Calculated properties

α-cristobalite SiO2(101) with 4.9 single silanols per nm², band of the O-H stretch of OH bonded to two Hf (one mode per cell) at the reacting site after the step Hf-O-H* + Hf(NMe2)4 → Hf-O-Hf(NMe2)3* + HNMe2 (earlier: HfCl4 binds at O-H and loses Cl as HCl, then H2O replaces the grafted group's Cl with OH, releasing HCl (three times)), 1.6 nm² cell; rev-vdW-DF2 (remark: not checked against measurements; the product may have lower forms); infrared intensity (per cell, field normal to the surface): 1.2 km/mol
β-Ga2O3 [C2/m, No. 12], Sn_Ga-Li_Ga, charge +1, spin 1, on the Ga site with 4 O at a mean 1.84 Å and the Ga site with 6 O at a mean 2.00 Å, about Cs symmetry, nucleus: Ga with 4 O at 1.82 to 1.86 Å, 3.31 Å from the atom with the most spin, mean of 2 alike; r2SCAN on HSE06 geometries (remark: the sign means little, as η is near 1); quadrupole coupling eQVzz/h of ⁶⁹Ga: 17.2 MHz
GaP [F-43m, No. 216], Li_i at the Ga core of the Lomer edge dislocation, Burgers vector 1/2⟨110⟩, line along ⟨110⟩, glide plane (001), core structure: 5/7 ring, one defect per 15.4 Å of line; HSE06 on r2SCAN geometries (remark: the same calculation in r2SCAN missed its lab check in Si; includes the potential of a charged line, which depends on the cell; the crystal between the cell's cores is strongly sheared); binding energy to the dislocation (positive if they attract, Fermi level 0.5 eV above the valence band): 0.81 eV; binding energy to the dislocation (positive if they attract, Fermi level 1.59 eV above the valence band): 0.81 eV
aqueous-phase Si–O bond scission in the SiO2 model cluster Si(OSiH3)2F-OSiH3 by H2O with the assistance of F⁻, associative pathway, 3 additional explicit waters, etchant concentration 1 mol/L; ωB97M-V/SMD//B3LYP-D4 (remark: this method missed its lab check); Gibbs energy of the third intermediate relative to the separated reactants (adduct, 25 °C): 51.9 kJ/mol
hydroxylated monoclinic HfO2(001), with 7.6 bridging OH per nm², C atom (bonded to 2 H, O and C) of intact adsorbed EtOH, coverage 0.95 per nm²; HSE06 ΔSCF on r2SCAN+rVV10 geometries (remark: its lab check passed, but had no case like this); core-level C 1s binding energy (from the vacuum level of the adsorbate-free surface, calibrated to one measured line): 292.20 eV
amorphous In-Ga-Zn oxide (In:Ga:Zn = 2:1:3), O atom (bonded to 1 In and 2 Ga; 2.87 Å from the defect) at an O vacancy holding one H (charge -1; as H on metal; the missing O was bonded to 1 Ga and 3 Zn; nearest metals Ga at 1.8 Å, Zn at 1.9 Å, Zn at 2.5 Å, Zn at 2.9 Å and Zn at 3.3 Å); DFT (r2SCAN) (remark: such values missed their lab check; a learned potential made the glass; it may ionize in a larger cell; metals trap two of the electrons, and in HSE06 such forms are almost never as stable as charge +1); quadrupole coupling C_Q of ¹⁷O: 4.36 MHz; field-gradient asymmetry η: 0.45
bare θ-TaN(0001), ending in Ta, surface Ta atom (bonded to 3 N, and to O of the adsorbate; level with the adsorbate-free surface's top heavy atom; one of 2 alike) beside reacted HCOOH (split into CH2O (on Ta) and O (on Ta)), surface coverage 1.12 nm⁻²; PBEsol ΔSCF on r2SCAN+rVV10 geometries (remark: its lab check passed, but had no case like this; the surface is metastable, as it has a lower form; its calibration, in a metal, may not carry over; other products may be lower); core-level Ta 4f7/2 binding energy (from the Fermi level, calibrated to one measured line): 22.91 eV
AlN, C_N-C_N, q = +3, point group Cs; RPBE at r2SCAN's lattice; bond length C-C (at the defect): 1.357 Å
gaseous V(OH)2, name: dihydroxovanadium; G0W0@ωB97X-D3(BJ)//ωB97X-D3(BJ) (remark: not checked against measurements); binding energy of occupied level 1 (counted from the highest, with levels of like energy grouped): 7.7 eV; binding energy of occupied level 2 (counted from the highest, with levels of like energy grouped): 8.5 eV; binding energy of occupied level 3 (counted from the highest, with levels of like energy grouped): 11.5 eV; binding energy of occupied level 4 (counted from the highest, with levels of like energy grouped): 12.0 eV; binding energy of occupied level 5 (counted from the highest, with levels of like energy grouped): 15.9 eV; binding energy of occupied level 6 (counted from the highest, with levels of like energy grouped): 17.5 eV
rhombohedral LaAlO3 [R-3c], Ca on La's site next to Si on Al's site, charge 0, atom: O with 1 Si at 1.80 Å, 1 Al at 1.98 Å, 3 La at 2.52 to 2.84 Å and 1 Ca at 2.72 Å, 1.8 Å from the defect; PBEsol ΔSCF on r2SCAN geometries (remark: such values missed their lab check); core-level O 1s binding-energy shift (relative to the perfect crystal): 0.32 eV
reaction Si2H6* → 2 SiH3* on Si-terminated tetragonal MoSi2(112) precovered with 3.6 (Cp) per nm², 1.65 nm² of surface per periodic cell; r2SCAN+rVV10//rev-vdW-DF2 (remark: the same calculation in rev-vdW-DF2 missed its lab check on clean surfaces' barriers; the barrier may be too high, as the path starts above the reactants' lowest state; the layer rearranges into a higher form than its reference, and a lower one may exist; the search may have missed a lower arrangement of the layer; the clean surface's cell may differ in width); energy of the transition state less that on the clean surface, both relative to the gas: 1.10 eV
an extra Ag atom in amorphous Si4O5N2, charge 0, mean over cells; HSE06 on r2SCAN geometries (remark: not checked against measurements; a learned potential made the glass; charge or spin leaves the guest in some cells); barrier to migrate 10 Å from its lowest site: 1.93 eV